Relaxed structures from a DFT study of Sn in place of Zn at the 180° domain wall on (21-30) in wurtzite ZnO

They can include metastable forms and reference structures, such as a clean host or a free molecule. Learned potentials proposed many of the starting structures, and made any amorphous part.

The defect with the wall at one place (O108SnZn107, charge +2), relaxed in r2SCAN+rVV10:
216
Lattice="10.3901 0 0 0 8.5351 0 -0.0003 3.0373 28.6637" pbc="T T T"
O 2.816 0.241 0.385
O 8.014 0.244 0.398
Zn 4.842 0.251 0.419
Zn 10.037 0.251 0.428
Zn 2.249 2.048 0.775
Zn 7.439 2.048 0.782
O 0.224 2.06 0.753
O 5.414 2.06 0.752
O 2.817 5.736 1.46
Zn 4.84 5.737 1.49
O 8.014 5.739 1.468
Zn 10.036 5.737 1.494
O 0.248 7.557 1.797
Zn 2.219 7.558 1.799
O 5.439 7.559 1.793
Zn 7.41 7.557 1.805
O 2.844 2.685 2.503
Zn 4.814 2.682 2.511
O 8.04 2.686 2.507
Zn 10.01 2.681 2.511
O 0.25 4.503 2.856
Zn 2.22 4.511 2.859
O 5.443 4.505 2.855
Zn 7.413 4.511 2.862
O 2.846 8.174 3.552
Zn 4.814 8.173 3.566
O 8.041 8.174 3.555
Zn 10.01 8.172 3.567
O 0.25 1.461 3.91
Zn 2.22 1.462 3.918
O 5.445 1.462 3.91
Zn 7.415 1.462 3.92
O 2.848 5.121 4.613
Zn 4.817 5.119 4.62
O 8.044 5.122 4.615
Zn 10.013 5.118 4.62
O 0.253 6.945 4.958
O 5.446 6.947 4.959
Zn 7.418 6.95 4.96
Zn 2.224 6.95 4.96
O 2.849 2.073 5.674
Zn 4.82 2.07 5.672
O 8.045 2.074 5.675
Zn 10.016 2.069 5.672
O 0.251 3.897 6.018
Zn 2.22 3.901 6.012
O 5.446 3.898 6.019
Zn 7.415 3.901 6.011
O 2.847 7.558 6.723
Zn 4.817 7.558 6.713
O 8.043 7.558 6.721
Zn 10.012 7.558 6.711
O 0.249 0.845 7.079
Zn 2.217 0.847 7.067
O 5.443 0.846 7.08
Zn 7.412 0.847 7.064
O 2.846 4.516 7.778
Zn 4.816 4.509 7.771
O 8.041 4.516 7.776
Zn 10.011 4.508 7.77
O 0.248 6.334 8.125
Zn 2.218 6.339 8.122
O 5.441 6.335 8.129
Zn 7.41 6.338 8.117
O 2.843 1.461 8.841
Zn 4.814 1.462 8.831
O 8.039 1.462 8.837
Zn 10.01 1.461 8.83
Zn 2.246 3.283 9.143
Zn 7.435 3.282 9.136
O 0.223 3.281 9.165
O 5.413 3.283 9.17
Zn 10.038 6.975 9.846
O 2.817 6.958 9.884
Zn 4.843 6.973 9.855
O 8.014 6.963 9.873
O 0.222 8.777 10.242
Zn 2.248 8.769 10.215
O 5.413 8.778 10.245
Zn 7.437 8.77 10.207
Zn 0.248 3.906 11.002
O 2.277 3.895 11.031
Zn 5.444 3.909 11.009
O 7.472 3.895 11.021
Zn 2.853 5.699 11.368
O 4.88 5.717 11.388
Zn 8.043 5.701 11.352
O 10.073 5.714 11.376
Zn 0.264 9.393 12.081
O 2.29 9.388 12.104
Zn 5.46 9.396 12.085
O 7.487 9.389 12.092
Zn 2.903 2.671 12.387
O 4.873 2.684 12.437
Zn 8.093 2.672 12.377
O 10.066 2.679 12.428
Zn 0.323 6.343 13.072
O 2.29 6.339 13.15
Zn 5.515 6.346 13.094
O 7.484 6.341 13.127
Zn 8.114 8.164 13.438
Zn 2.924 8.166 13.454
O 4.892 8.166 13.502
O 10.087 8.156 13.497
Zn 0.355 3.292 14.136
O 2.317 3.293 14.202
Zn 5.541 3.299 14.157
O 7.508 3.294 14.184
Zn 2.96 5.115 14.501
Zn 8.139 5.116 14.48
O 10.111 5.113 14.532
O 4.922 5.125 14.552
Zn 0.366 8.78 15.2
Zn 5.564 8.783 15.216
O 7.533 8.774 15.243
O 2.329 8.775 15.266
Zn 8.153 2.066 15.537
Zn 2.978 2.064 15.554
O 4.942 2.077 15.604
O 10.128 2.074 15.585
Zn 0.416 5.788 16.174
O 2.361 5.729 16.326
O 7.566 5.743 16.284
Zn 5.591 5.75 16.257
Zn 3.006 7.567 16.628
Zn 8.183 7.572 16.615
O 4.967 7.565 16.664
O 10.162 7.56 16.677
Zn 0.428 2.62 17.282
Zn 5.603 2.665 17.331
O 7.581 2.67 17.347
O 2.377 2.692 17.371
Zn 3.088 4.488 17.622
Zn 8.104 4.5 17.638
O 5.027 4.521 17.726
O 10.175 4.521 17.701
O 2.386 8.161 18.428
Zn 5.618 8.182 18.39
O 7.597 8.179 18.405
Zn 0.436 8.256 18.352
Zn 3.033 10.001 18.757
O 4.993 10.002 18.77
Zn 8.199 10.01 18.757
O 10.183 10.044 18.78
Sn 0.387 5.133 19.472
O 2.372 5.121 19.47
Zn 5.674 5.123 19.47
O 7.701 5.118 19.468
O 5.038 6.944 19.825
Zn 3.098 7.021 19.841
Zn 8.11 7.004 19.843
O 10.185 6.979 19.832
O 2.395 10.615 20.521
Zn 5.613 10.588 20.537
O 7.592 10.588 20.527
Zn 0.446 10.532 20.558
Zn 3.094 3.855 20.945
O 5.033 3.914 20.869
Zn 8.109 3.869 20.936
O 10.179 3.905 20.89
O 2.378 7.548 21.568
Zn 5.604 7.565 21.63
O 7.582 7.557 21.603
Zn 0.431 7.61 21.706
O 4.971 9.391 21.935
Zn 3.011 9.386 21.97
Zn 8.172 9.392 21.989
O 10.151 9.404 21.954
O 2.364 4.509 22.614
Zn 5.592 4.517 22.691
O 7.567 4.509 22.657
Zn 0.42 4.517 22.78
Zn 2.998 6.338 23.029
O 4.957 6.339 22.992
Zn 8.173 6.338 23.046
O 10.15 6.331 22.982
O 2.338 9.991 23.687
Zn 5.559 9.995 23.742
O 7.53 9.993 23.71
Zn 0.374 9.995 23.769
O 4.931 3.291 24.04
Zn 2.97 3.279 24.081
Zn 8.146 3.278 24.104
O 10.117 3.28 24.059
O 2.314 6.939 24.738
Zn 0.35 6.948 24.809
O 7.517 6.941 24.76
Zn 5.548 6.95 24.796
Zn 2.943 8.763 25.135
O 4.907 8.771 25.103
Zn 8.132 8.766 25.149
O 10.101 8.765 25.108
O 2.292 3.898 25.789
O 7.486 3.9 25.813
Zn 0.325 3.893 25.875
Zn 5.516 3.899 25.851
Zn 2.919 5.721 26.195
O 4.886 5.724 26.154
Zn 8.11 5.72 26.21
O 10.081 5.718 26.156
Zn 0.303 9.383 26.918
O 2.274 9.376 26.855
Zn 5.495 9.387 26.91
O 7.467 9.377 26.869
Zn 2.863 11.198 27.206
O 4.887 11.207 27.198
Zn 8.052 11.198 27.223
O 10.081 11.2 27.208
O 2.282 6.341 27.905
O 7.477 6.342 27.917
Zn 0.254 6.358 27.936
Zn 5.448 6.358 27.932
Zn 2.847 8.15 28.282
O 4.875 8.164 28.269
Zn 8.039 8.15 28.292
O 10.069 8.161 28.273

The defect with the wall at one place (O108SnZn107, charge +2), relaxed in r2SCAN+rVV10:
216
Lattice="10.3901 0 0 0 8.5351 0 -0.0003 3.0373 28.6637" pbc="T T T"
O 2.913 0.243 0.387
O 8.108 0.242 0.397
Zn 4.941 0.256 0.375
Zn 10.137 0.254 0.368
Zn 2.343 2.049 0.718
Zn 7.532 2.047 0.734
O 0.312 2.062 0.742
O 5.506 2.065 0.754
Zn 10.121 5.741 1.447
O 2.898 5.737 1.458
Zn 4.925 5.744 1.452
O 8.095 5.736 1.47
Zn 2.292 7.555 1.743
O 0.319 7.562 1.794
O 5.512 7.567 1.803
Zn 7.482 7.554 1.753
Zn 10.062 2.69 2.438
O 2.901 2.689 2.493
Zn 4.87 2.694 2.46
O 8.095 2.687 2.515
Zn 2.271 4.512 2.804
Zn 7.461 4.514 2.82
O 0.298 4.504 2.863
O 5.493 4.513 2.868
Zn 4.845 8.181 3.523
Zn 10.03 8.175 3.502
O 2.877 8.177 3.55
O 8.068 8.176 3.568
Zn 2.247 1.463 3.847
O 0.275 1.461 3.898
O 5.463 1.473 3.918
Zn 7.425 1.463 3.868
O 2.853 5.122 4.609
Zn 4.822 5.131 4.583
O 8.057 5.123 4.632
Zn 10.02 5.128 4.566
Zn 2.233 6.949 4.903
Zn 7.407 6.947 4.92
O 0.257 6.957 4.951
O 5.444 6.96 4.97
Zn 9.97 2.135 5.541
O 2.82 2.091 5.65
Zn 4.796 2.098 5.623
O 8.025 2.077 5.692
O 0.224 3.908 6.042
Zn 2.203 3.92 5.981
O 5.42 3.913 6.03
Zn 7.38 3.914 5.995
Zn 9.958 7.502 6.648
Zn 4.784 7.548 6.697
O 2.806 7.553 6.713
O 8.009 7.574 6.737
Zn 2.283 0.848 7.004
Zn 7.299 0.836 6.989
O 0.211 0.869 7.067
O 5.36 0.869 7.092
Zn 9.951 4.604 7.718
O 2.789 4.526 7.771
Zn 4.769 4.529 7.756
O 8.001 4.509 7.795
O 5.394 6.35 8.137
Zn 7.354 6.349 8.124
O 0.203 6.392 8.146
Zn 2.188 6.358 8.123
O 2.686 1.466 8.835
Zn 4.713 1.471 8.837
O 8.017 1.468 8.836
Sn 10.002 1.481 8.838
O 0.201 3.327 9.199
O 5.349 3.292 9.192
Zn 2.277 3.352 9.209
Zn 7.29 3.369 9.208
O 2.795 6.936 9.894
Zn 4.774 6.935 9.904
Zn 9.94 6.879 9.924
O 7.991 6.962 9.889
O 5.354 8.796 10.236
Zn 7.294 8.738 10.312
O 0.207 8.787 10.256
Zn 2.279 8.751 10.303
O 8.008 3.896 10.936
O 2.804 3.904 10.971
Zn 4.782 3.912 10.997
Zn 9.955 3.957 11.073
O 5.414 5.738 11.302
Zn 7.375 5.734 11.338
O 0.235 5.752 11.321
Zn 2.214 5.739 11.356
O 2.818 9.391 12.025
O 8.021 9.392 11.983
Zn 4.794 9.399 12.058
Zn 9.966 9.399 12.147
O 0.235 2.678 12.35
Zn 2.212 2.685 12.413
O 5.428 2.687 12.359
Zn 7.388 2.686 12.397
O 2.855 6.34 13.078
Zn 4.826 6.342 13.109
O 8.047 6.338 13.055
Zn 10.011 6.342 13.136
O 0.268 8.162 13.427
O 5.454 8.174 13.408
Zn 7.415 8.162 13.448
Zn 2.239 8.161 13.471
O 2.868 3.288 14.127
O 8.07 3.286 14.107
Zn 4.837 3.297 14.163
Zn 10.034 3.295 14.176
O 0.283 5.112 14.476
Zn 2.253 5.113 14.517
O 5.477 5.119 14.47
Zn 7.441 5.111 14.503
O 2.898 8.782 15.181
Zn 4.868 8.781 15.219
O 8.092 8.781 15.157
Zn 10.059 8.775 15.242
O 0.303 2.065 15.525
O 5.498 2.071 15.522
Zn 2.274 2.067 15.577
Zn 7.465 2.068 15.563
O 2.917 5.724 16.237
O 8.11 5.723 16.223
Zn 4.889 5.734 16.277
Zn 10.081 5.731 16.286
O 0.303 7.547 16.576
Zn 2.332 7.545 16.59
Zn 7.521 7.546 16.574
O 5.497 7.553 16.565
O 2.907 2.69 17.285
Zn 4.936 2.705 17.299
O 8.102 2.688 17.273
Zn 10.13 2.705 17.303
O 0.315 4.508 17.641
O 5.509 4.511 17.637
Zn 7.537 4.497 17.65
Zn 2.345 4.498 17.659
O 2.37 8.163 18.429
O 7.568 8.161 18.416
Zn 0.347 8.171 18.46
Zn 5.542 8.17 18.45
Zn 2.945 9.968 18.813
O 4.97 9.98 18.783
Zn 8.135 9.968 18.806
O 10.161 9.979 18.785
Zn 0.348 5.121 19.525
O 2.37 5.123 19.499
Zn 5.544 5.121 19.521
O 7.567 5.121 19.491
Zn 2.974 6.942 19.836
O 4.945 6.943 19.825
Zn 8.165 6.942 19.83
O 10.136 6.941 19.828
Zn 0.374 10.6 20.542
O 2.344 10.605 20.538
Zn 5.57 10.601 20.542
O 7.54 10.604 20.534
Zn 2.971 3.896 20.892
O 4.941 3.889 20.886
Zn 8.165 3.896 20.889
O 10.134 3.887 20.887
Zn 0.374 7.557 21.598
O 2.343 7.559 21.587
Zn 5.57 7.558 21.597
O 7.538 7.558 21.583
O 4.94 9.382 21.941
Zn 8.164 9.382 21.949
O 10.134 9.381 21.941
Zn 2.97 9.382 21.951
O 2.341 4.507 22.645
Zn 5.567 4.503 22.65
O 7.536 4.506 22.644
Zn 0.372 4.502 22.65
Zn 2.967 6.335 22.99
O 4.938 6.331 22.989
Zn 8.161 6.335 22.99
O 10.132 6.33 22.989
Zn 0.368 9.989 23.702
O 2.34 9.994 23.705
Zn 5.564 9.989 23.703
O 7.535 9.993 23.705
Zn 2.97 3.286 24.041
O 4.939 3.283 24.049
Zn 8.165 3.286 24.042
O 10.133 3.282 24.048
Zn 0.372 6.942 24.741
Zn 5.568 6.943 24.743
O 2.342 6.943 24.752
O 7.537 6.943 24.754
Zn 2.973 8.767 25.094
O 4.941 8.766 25.11
Zn 8.168 8.767 25.097
O 10.136 8.765 25.109
Zn 0.373 3.893 25.8
O 2.343 3.901 25.806
Zn 5.569 3.894 25.801
O 7.539 3.901 25.808
Zn 2.975 5.723 26.147
O 4.944 5.72 26.159
Zn 8.167 5.724 26.152
O 10.137 5.718 26.155
Zn 0.375 9.381 26.86
O 2.346 9.382 26.866
Zn 5.57 9.382 26.861
O 7.542 9.381 26.871
Zn 2.949 11.202 27.166
O 4.971 11.203 27.2
Zn 8.139 11.203 27.172
O 10.162 11.201 27.195
O 2.371 6.348 27.903
O 7.568 6.343 27.914
Zn 0.347 6.36 27.876
Zn 5.542 6.357 27.885
Zn 2.948 8.155 28.237
Zn 8.137 8.154 28.245
O 4.972 8.163 28.275
O 10.162 8.162 28.272

The defect with the wall at one place (O108SnZn107, charge +2), relaxed in r2SCAN+rVV10:
216
Lattice="10.3901 0 0 0 8.5351 0 -0.0003 3.0373 28.6637" pbc="T T T"
O 2.86 0.246 0.389
Zn 4.887 0.248 0.392
O 8.057 0.246 0.391
Zn 10.083 0.248 0.393
O 0.265 2.055 0.748
O 5.458 2.056 0.749
Zn 2.292 2.053 0.753
Zn 7.485 2.052 0.753
O 2.864 5.74 1.461
Zn 4.888 5.736 1.464
O 8.06 5.741 1.462
Zn 10.085 5.736 1.462
O 0.29 7.557 1.789
Zn 2.262 7.559 1.776
O 5.484 7.559 1.79
Zn 7.455 7.559 1.775
O 2.886 2.686 2.502
Zn 4.856 2.682 2.484
O 8.081 2.687 2.501
Zn 10.051 2.68 2.482
O 0.291 4.503 2.848
Zn 2.261 4.512 2.833
Zn 7.454 4.512 2.83
O 5.485 4.505 2.852
Zn 4.853 8.174 3.538
Zn 10.049 8.171 3.536
O 2.885 8.175 3.553
O 8.08 8.175 3.551
O 0.288 1.46 3.903
Zn 2.257 1.462 3.891
O 5.482 1.462 3.907
Zn 7.451 1.462 3.887
O 2.885 5.123 4.611
Zn 4.853 5.121 4.592
O 8.08 5.123 4.606
Zn 10.047 5.119 4.586
Zn 7.452 6.949 4.93
Zn 2.258 6.95 4.934
O 0.287 6.945 4.953
O 5.481 6.948 4.956
Zn 4.851 2.071 5.645
Zn 10.047 2.068 5.639
O 2.881 2.074 5.671
O 8.077 2.074 5.666
O 0.284 3.895 6.006
Zn 2.252 3.901 5.983
O 5.475 3.9 6.016
Zn 7.442 3.899 5.974
O 2.875 7.557 6.723
Zn 4.844 7.561 6.687
O 8.074 7.558 6.715
Zn 10.042 7.557 6.683
Zn 2.247 0.846 7.039
Zn 7.436 0.844 7.028
O 0.279 0.845 7.07
O 5.469 0.849 7.077
Zn 4.841 4.515 7.747
Zn 10.033 4.515 7.726
O 2.872 4.516 7.775
O 8.069 4.519 7.759
O 0.275 6.332 8.126
Zn 2.246 6.339 8.102
O 5.464 6.34 8.127
Zn 7.431 6.336 8.086
O 2.871 1.46 8.839
Zn 4.844 1.467 8.811
O 8.061 1.462 8.824
Zn 10.026 1.465 8.791
O 0.247 3.283 9.149
Zn 2.275 3.278 9.113
Zn 7.454 3.281 9.092
O 5.437 3.29 9.169
Zn 4.868 6.982 9.839
Zn 10.049 6.985 9.82
O 2.84 6.949 9.886
O 8.04 6.956 9.863
O 0.245 8.788 10.226
Zn 2.279 8.76 10.19
O 5.437 8.788 10.247
Zn 7.455 8.762 10.173
Zn 0.286 3.987 10.917
O 2.298 3.892 11.037
Zn 5.499 3.932 10.989
O 7.538 3.906 10.994
Zn 2.908 5.697 11.366
O 4.927 5.729 11.388
Zn 8.065 5.722 11.352
O 10.106 5.744 11.407
Zn 0.301 9.343 12.05
O 2.315 9.394 12.1
Zn 5.516 9.384 12.087
O 7.556 9.373 12.072
Zn 3.019 2.643 12.307
Zn 8.043 2.666 12.346
O 4.961 2.697 12.442
O 10.115 2.705 12.427
O 2.33 6.331 13.147
O 7.532 6.35 13.128
Zn 0.381 6.437 13.066
Zn 5.553 6.359 13.103
Zn 2.972 8.175 13.466
O 4.934 8.176 13.499
Zn 8.136 8.178 13.478
O 10.121 8.213 13.522
Sn 0.348 3.315 14.196
O 2.33 3.293 14.185
Zn 5.623 3.3 14.189
O 7.646 3.289 14.183
O 4.993 5.12 14.547
Zn 3.053 5.19 14.559
Zn 8.065 5.171 14.56
O 10.139 5.157 14.555
O 2.358 8.785 15.244
Zn 0.41 8.712 15.29
Zn 5.572 8.762 15.264
O 7.549 8.76 15.254
O 4.996 2.089 15.59
O 10.142 2.082 15.61
Zn 3.055 2.027 15.66
Zn 8.068 2.043 15.651
O 2.348 5.72 16.29
Zn 5.575 5.737 16.348
O 7.553 5.728 16.324
Zn 0.401 5.785 16.427
Zn 2.983 7.558 16.689
O 4.944 7.561 16.66
Zn 8.144 7.563 16.708
O 10.123 7.577 16.682
O 2.345 2.68 17.339
Zn 5.57 2.689 17.411
O 7.547 2.679 17.38
Zn 0.4 2.691 17.503
Zn 2.98 4.511 17.748
O 4.94 4.512 17.715
O 10.131 4.504 17.706
Zn 8.155 4.51 17.764
O 2.328 8.165 18.409
O 7.519 8.167 18.433
Zn 0.364 8.168 18.489
Zn 5.549 8.167 18.46
Zn 2.96 9.988 18.809
O 4.923 9.998 18.766
Zn 8.135 9.987 18.83
O 10.109 9.987 18.786
Zn 0.348 5.119 19.53
O 2.313 5.116 19.461
Zn 5.545 5.122 19.517
O 7.515 5.117 19.482
O 4.909 6.945 19.826
O 10.102 6.938 19.832
Zn 2.943 6.942 19.859
Zn 8.13 6.945 19.873
O 2.304 10.604 20.522
O 7.499 10.605 20.546
Zn 0.338 10.598 20.593
Zn 5.529 10.604 20.57
Zn 2.933 3.897 20.908
O 4.9 3.896 20.877
Zn 8.124 3.896 20.923
O 10.095 3.889 20.88
Zn 0.328 7.549 21.628
O 2.297 7.555 21.581
Zn 5.521 7.555 21.62
O 7.491 7.556 21.596
O 4.89 9.381 21.938
O 10.085 9.373 21.947
Zn 2.922 9.382 21.966
Zn 8.114 9.38 21.98
O 2.291 4.507 22.635
O 7.485 4.508 22.648
Zn 0.322 4.502 22.672
Zn 5.515 4.505 22.667
Zn 2.918 6.333 23.016
O 4.886 6.331 22.992
Zn 8.111 6.333 23.025
O 10.081 6.326 22.996
Zn 0.317 9.987 23.732
O 2.287 9.992 23.699
Zn 5.509 9.99 23.725
O 7.48 9.993 23.711
O 4.883 3.283 24.044
O 10.079 3.28 24.045
Zn 2.915 3.285 24.06
Zn 8.11 3.284 24.068
Zn 0.317 6.94 24.772
O 2.286 6.942 24.752
Zn 5.511 6.942 24.769
O 7.48 6.943 24.76
Zn 2.915 8.767 25.118
O 4.882 8.765 25.106
Zn 8.109 8.766 25.125
O 10.078 8.762 25.109
Zn 0.313 3.891 25.823
O 2.283 3.9 25.802
Zn 5.507 3.892 25.821
O 7.477 3.9 25.808
Zn 2.912 5.722 26.174
O 4.881 5.717 26.158
Zn 8.107 5.721 26.179
O 10.077 5.715 26.159
Zn 0.313 9.38 26.884
O 2.284 9.382 26.867
Zn 5.506 9.381 26.881
O 7.478 9.382 26.872
Zn 2.879 11.204 27.192
O 4.904 11.2 27.194
Zn 8.074 11.204 27.195
O 10.099 11.199 27.195
O 2.31 6.347 27.91
O 7.503 6.347 27.913
Zn 0.283 6.35 27.906
Zn 5.476 6.351 27.906
Zn 2.881 8.156 28.263
O 4.907 8.158 28.267
Zn 8.076 8.155 28.265
O 10.102 8.156 28.267

The defect with the wall at one place (O108SnZn107, charge +2), relaxed in r2SCAN+rVV10:
216
Lattice="10.3901 0 0 0 8.5351 0 -0.0003 3.0373 28.6637" pbc="T T T"
O 2.866 0.248 0.391
Zn 4.892 0.249 0.393
O 8.062 0.248 0.392
Zn 10.089 0.248 0.394
O 0.271 2.056 0.746
O 5.464 2.057 0.747
Zn 2.298 2.055 0.752
Zn 7.491 2.054 0.752
O 2.871 5.741 1.464
Zn 4.896 5.737 1.465
O 8.067 5.742 1.464
Zn 10.092 5.736 1.464
O 0.297 7.558 1.789
Zn 2.269 7.56 1.778
O 5.491 7.559 1.79
Zn 7.463 7.56 1.776
O 2.895 2.69 2.5
Zn 4.864 2.685 2.481
O 8.09 2.69 2.498
Zn 10.059 2.684 2.479
Zn 2.27 4.515 2.838
Zn 7.464 4.514 2.835
O 0.3 4.505 2.85
O 5.494 4.507 2.854
Zn 4.863 8.174 3.539
Zn 10.059 8.172 3.538
O 2.895 8.175 3.554
O 8.091 8.176 3.552
O 0.299 1.461 3.898
Zn 2.268 1.464 3.888
O 5.493 1.464 3.902
Zn 7.461 1.464 3.884
O 2.896 5.125 4.616
Zn 4.864 5.124 4.594
O 8.091 5.126 4.611
Zn 10.059 5.123 4.589
Zn 2.27 6.953 4.938
Zn 7.463 6.953 4.932
O 0.299 6.948 4.957
O 5.492 6.951 4.959
Zn 4.864 2.075 5.638
Zn 10.058 2.07 5.632
O 2.895 2.077 5.665
O 8.089 2.078 5.66
O 0.298 3.895 6.008
Zn 2.268 3.902 5.992
O 5.49 3.901 6.018
Zn 7.459 3.902 5.984
O 2.89 7.562 6.727
Zn 4.861 7.562 6.695
O 8.087 7.562 6.719
Zn 10.057 7.557 6.692
Zn 2.261 0.854 7.036
Zn 7.451 0.851 7.026
O 0.292 0.85 7.063
O 5.484 0.855 7.07
Zn 4.848 4.519 7.74
Zn 10.052 4.515 7.724
O 2.881 4.511 7.784
O 8.085 4.514 7.772
O 0.287 6.334 8.131
Zn 2.256 6.336 8.093
O 5.476 6.34 8.133
Zn 7.443 6.335 8.079
O 2.878 1.469 8.832
Zn 4.848 1.466 8.799
O 8.075 1.472 8.819
Zn 10.041 1.466 8.782
Zn 7.429 3.286 9.121
O 0.287 3.287 9.175
Zn 2.26 3.292 9.163
O 5.469 3.293 9.182
O 2.869 6.943 9.9
O 8.079 6.947 9.873
Zn 4.842 6.96 9.864
Zn 10.044 6.957 9.852
O 0.252 8.78 10.209
Zn 2.282 8.767 10.173
O 5.443 8.78 10.223
Zn 7.46 8.762 10.15
Zn 10.02 3.995 10.81
O 8.04 3.919 10.913
Zn 4.894 3.95 10.892
O 2.862 3.901 10.951
Zn 7.463 5.744 11.239
O 0.249 5.743 11.316
Zn 2.292 5.713 11.264
O 5.449 5.752 11.301
Zn 0.283 9.345 12.029
O 2.301 9.378 12.093
Zn 5.5 9.378 12.06
O 7.542 9.373 12.053
Zn 2.992 2.601 12.373
O 4.989 2.685 12.447
Zn 7.957 2.666 12.356
O 10.123 2.689 12.424
O 7.558 6.348 13.126
Zn 0.313 6.443 13.115
Zn 5.516 6.364 13.142
O 2.318 6.327 13.161
Zn 2.952 8.155 13.46
O 4.919 8.18 13.49
Zn 8.115 8.178 13.463
O 10.102 8.227 13.518
Sn 0.326 3.308 14.182
O 2.312 3.288 14.186
Zn 5.603 3.298 14.187
O 7.629 3.289 14.183
O 4.974 5.117 14.552
O 10.121 5.149 14.559
Zn 3.031 5.189 14.553
Zn 8.045 5.173 14.554
O 2.344 8.785 15.239
O 7.533 8.761 15.245
Zn 0.397 8.718 15.287
Zn 5.556 8.767 15.258
O 4.979 2.09 15.595
O 10.129 2.086 15.612
Zn 3.04 2.021 15.67
Zn 8.056 2.04 15.651
O 2.336 5.715 16.292
O 7.538 5.725 16.323
Zn 5.562 5.737 16.355
Zn 0.391 5.783 16.432
Zn 2.969 7.555 16.684
O 4.931 7.563 16.654
Zn 8.13 7.562 16.698
O 10.11 7.577 16.675
O 2.331 2.679 17.344
Zn 5.56 2.688 17.414
O 7.536 2.679 17.379
Zn 0.386 2.692 17.503
O 4.929 4.511 17.718
O 10.119 4.504 17.709
Zn 2.969 4.509 17.751
Zn 8.142 4.509 17.764
O 2.317 8.163 18.406
O 7.508 8.165 18.427
Zn 0.353 8.167 18.484
Zn 5.538 8.166 18.456
Zn 2.95 9.984 18.811
O 4.913 9.996 18.768
Zn 8.125 9.984 18.829
O 10.098 9.985 18.785
Zn 0.339 5.118 19.532
O 2.304 5.115 19.464
Zn 5.536 5.121 19.519
O 7.506 5.116 19.483
O 4.901 6.945 19.824
O 10.094 6.938 19.829
Zn 2.934 6.942 19.857
Zn 8.122 6.945 19.869
O 2.297 10.602 20.524
O 7.492 10.603 20.545
Zn 0.33 10.597 20.592
Zn 5.522 10.603 20.57
Zn 2.926 3.895 20.909
O 4.893 3.894 20.879
Zn 8.117 3.894 20.922
O 10.088 3.888 20.881
Zn 0.323 7.549 21.625
O 2.291 7.555 21.58
Zn 5.516 7.555 21.617
O 7.486 7.555 21.593
O 4.886 9.38 21.939
O 10.08 9.372 21.948
Zn 2.918 9.38 21.967
Zn 8.109 9.379 21.979
O 2.287 4.506 22.637
O 7.482 4.507 22.648
Zn 0.319 4.502 22.672
Zn 5.512 4.505 22.668
Zn 2.915 6.333 23.014
O 4.883 6.33 22.991
Zn 8.108 6.333 23.022
O 10.078 6.325 22.995
Zn 0.315 9.986 23.732
O 2.285 9.992 23.7
Zn 5.508 9.989 23.725
O 7.478 9.992 23.711
O 4.882 3.283 24.045
O 10.077 3.279 24.046
Zn 2.914 3.285 24.061
Zn 8.108 3.284 24.068
Zn 0.317 6.94 24.77
O 2.285 6.943 24.751
Zn 5.511 6.942 24.768
O 7.48 6.943 24.758
Zn 2.915 8.767 25.119
O 4.883 8.765 25.107
Zn 8.11 8.766 25.125
O 10.078 8.762 25.11
Zn 0.314 3.891 25.823
O 2.284 3.9 25.803
Zn 5.509 3.892 25.822
O 7.479 3.9 25.809
Zn 2.914 5.722 26.173
O 4.883 5.717 26.157
Zn 8.109 5.722 26.177
O 10.079 5.715 26.158
Zn 0.316 9.38 26.884
O 2.288 9.382 26.868
Zn 5.509 9.381 26.882
O 7.481 9.383 26.873
Zn 2.883 11.205 27.193
O 4.907 11.2 27.195
Zn 8.077 11.205 27.196
O 10.102 11.199 27.196
O 2.314 6.349 27.909
O 7.508 6.349 27.911
Zn 0.287 6.351 27.905
Zn 5.481 6.352 27.904
Zn 2.886 8.157 28.265
O 4.912 8.158 28.268
Zn 8.08 8.156 28.267
O 10.107 8.157 28.268
